First-principles data

compound & case & functional & shortest distance from the molecule's C to the surface's W [Å] & height of the precursor's Hf above the undisturbed layer's top heavy atom [Å] & net Bader charge of the adsorbed molecule [e] \\
\hline
bare W(110) slab & methoxo(methyl)bis(methylcyclopentadienyl)hafnium adsorbed on a full inhibitor layer of aniline (bound by aniline → C6H6N* + ½ H2; 2.0 per nm²), less one molecule per cell,, 1.48 nm² periodic slab model & r2SCAN+rVV10 & 2.12 & 2.2 & -1.13 \\